Simulation summary

ordered InP$_{0.5}$Sb$_{0.5}$ (P$\bar{4}$m2, No. 115) was studied in SevenNet-l3i5 (machine-learned potential) (remark: without LO-TO splitting), where its ω$_{max}$(Γ) equals 303 cm-1.